Simulation summary

## clean (110) facet of W, reaction Mo(PhEt)2 → C16H19Mo* + H* (by C-H scission; Mo(PhEt)2 = bis(ethylbenzene)molybdenum) at a full inhibitor layer of butanethiol (bound by BuSH → C4H9* + S* + ½ H2; 2.7 per nm²), less one molecule per cell,, in-plane cell area 1.48 nm²
r2SCAN+rVV10 results
Bader charge of the reacting W atom at the transition state: 0.26 e
Bader charge of the reacting C atom at the transition state: -0.31 e
Bader charge of the reacting H atom at the transition state: -0.09 e